{"compound": "aqueous cleavage of the Hf-O bond of Hf(OH)3-OY(OH)2(H2O) (a cluster model of doped or mixed HfO2) by acid hydrolysis with H3O⁺", "system": "reactants plus 3 explicit H2O, etchant conc. 1 M, hydrolysis route", "method": "ωB97M-V/C-PCM//B3LYP-D4", "remark": "this method missed its lab check; includes the metal's uptake of water; the metal may hold too few waters; forms with a further bridge, which can be much lower, were left out", "relative Gibbs energy of the pre-reactive complex (25 °C, separated reactants as zero) [kJ/mol]": -199.6}
{"compound": "Si-N bond cleavage in Si(NH2)(OH)2-N(SiH3)2 (silicon nitride cluster model) by HO2⁻ in water, O-O bond of HO2⁻ retained", "system": "1 M etchant, 3 more waters treated explicitly, associative channel", "method": "ωB97M-V/C-PCM//B3LYP-D4", "remark": "this method missed its lab check", "relative Gibbs energy of the pre-reactive complex (25 °C, separated reactants as zero) [kJ/mol]": -14.7, "ΔG‡(TS1) vs. separated reactants (Si–O formation, 25 °C) [kJ/mol]": 37.1, "Gibbs free energy of the first intermediate (adduct) relative to the separated reactants at 25 °C [kJ/mol]": 15.9, "ΔG‡(TS2, H transfer) measured from the separated reactants at 25 °C [kJ/mol]": 33.7, "Gibbs free energy of the second intermediate (adduct) relative to the separated reactants at 25 °C [kJ/mol]": 10.7, "Gibbs free energy of TS3 (Si-O bond formation) relative to the separated reactants at 25 °C [kJ/mol]": 41.1}
{"compound": "Si–H bond scission by HF(aq) in the SiH(SiH3)(OH)–H cluster model of Si", "system": "1 M etchant, 3 more waters treated explicitly, associative channel", "method": "PBE0-D3(BJ)/SMD//B3LYP-D4", "remark": "this method missed its lab check", "relative Gibbs energy of the pre-reactive complex (25 °C, separated reactants as zero) [kJ/mol]": 15.7, "G_rel of the intermediate (adduct, 25 °C, separated reactants as reference) [kJ/mol]": 53.9, "ΔG‡ of TS2 (Si–H scission with H transfer, 25 °C) measured from the separated reactants [kJ/mol]": 56.2, "Gibbs energy ΔG of the post-reactive complex relative to the reactants at infinite separation (25 °C) [kJ/mol]": -64.2}
{"compound": "the aqueous cleavage of the Mo-O bond of MoO2(OH)-OMoO2OH (a cluster model of MoO3) by OH⁻", "system": "4 further explicit waters, etchant at 1 mol/L, hydrolysis", "method": "ωB97M-V/SMD//B3LYP-D4", "remark": "this method missed its lab check; includes the metal's uptake of water; the metal may hold too few waters; forms with a further bridge, which can be much lower, were left out", "relative Gibbs energy of the pre-reactive complex (25 °C, separated reactants as zero) [kJ/mol]": -93.7, "free energy barrier to Mo–O bond breaking measured from the isolated reactants at 25 °C [kJ/mol]": -55.6, "Gibbs energy ΔG of the post-reactive complex relative to the reactants at infinite separation (25 °C) [kJ/mol]": -72.3}
{"compound": "aqueous-phase reaction of HF2⁻ with Si(SiH3)F2-SiH3 (Si cluster model) that breaks the Si-Si bond", "system": "no further explicit waters, etchant at 1 mol/L, associative path", "method": "ωB97M-V/C-PCM//B3LYP-D4", "remark": "this method missed its lab check; with so few waters the separated reactants lie too high, so the etchant seems too reactive", "relative Gibbs energy of the pre-reactive complex (25 °C, separated reactants as zero) [kJ/mol]": 21.8, "G_rel of the intermediate (adduct, 25 °C, separated reactants as reference) [kJ/mol]": -17.2, "ΔG(separated reactants → TS2) at 25 °C (H transfer with Si–Si bond breaking) [kJ/mol]": 44.1, "Gibbs energy ΔG of the post-reactive complex relative to the reactants at infinite separation (25 °C) [kJ/mol]": -161.5}
{"compound": "the aqueous cleavage of the Si-O bond of Si(OH)3-OAs(OH)2 (a cluster model of arsenic-doped oxide) by H3PO4 with H3O⁺", "system": "3 further explicit waters, etchant at 1 mol/L, its parts already together, associative path", "method": "ωB97M-V/SMD//B3LYP-D4", "remark": "this method missed its lab check; a structure keeps a stray imaginary mode", "relative Gibbs energy of the pre-reactive complex (25 °C, separated reactants as zero) [kJ/mol]": 13.1}
{"compound": "Si-H bond cleavage in Si(SiH3)3-H (Si cluster model) by aqueous F⁻", "system": "no further explicit waters, etchant at 1 mol/L, associative path", "method": "PBE0-D3(BJ)/SMD//B3LYP-D4", "remark": "this method missed its lab check; with so few waters the separated reactants lie too high, so the etchant seems too reactive", "relative Gibbs energy of the pre-reactive complex (25 °C, separated reactants as zero) [kJ/mol]": 6.5, "G_rel of the intermediate (adduct, 25 °C, separated reactants as reference) [kJ/mol]": -22.0, "Gibbs energy ΔG of the post-reactive complex relative to the reactants at infinite separation (25 °C) [kJ/mol]": 80.8}
{"compound": "combined attack of H3PO4 and H3O⁺ on a Si(OH)3-OSi(OH)3 cluster representing SiO2 with Si–O bond rupture in aqueous medium", "system": "associative reaction path, 1 M etchant as a preformed complex, 3 added explicit waters", "method": "r2SCAN-D4/SMD//B3LYP-D4", "remark": "this method missed its lab check", "relative Gibbs energy of the pre-reactive complex (25 °C, separated reactants as zero) [kJ/mol]": 8.2, "Gibbs energy of activation for TS1 measured from the separated reactants (Si-O formation and H transfer, 25 °C) [kJ/mol]": 59.0, "G_rel of the intermediate (adduct, 25 °C, separated reactants as reference) [kJ/mol]": 35.2, "Gibbs free energy of TS2 (Si–O bond cleavage with 2 H transfers) relative to the separated reactants at 25 °C [kJ/mol]": 60.7, "Gibbs energy ΔG of the post-reactive complex relative to the reactants at infinite separation (25 °C) [kJ/mol]": 27.7}
{"compound": "acidic Si–Ge hydrolysis (cluster: SiH3-GeH3, model for: SiGe, etchant: aq. H3O⁺)", "system": "1 M etchant, +3 explicit H2O, direct reaction, no adduct formed", "method": "LC-ωPBE-D3(BJ)/SMD//B3LYP-D4", "remark": "this method missed its lab check; probably too high, as the hydronium must stay beside the bond", "relative Gibbs energy of the pre-reactive complex (25 °C, separated reactants as zero) [kJ/mol]": 32.0, "G(TS) − G(separated reactants) for Si–O bond making, Si–Ge bond breaking and 2 H transfers at 25 °C [kJ/mol]": 171.7, "Gibbs energy ΔG of the post-reactive complex relative to the reactants at infinite separation (25 °C) [kJ/mol]": -7.7}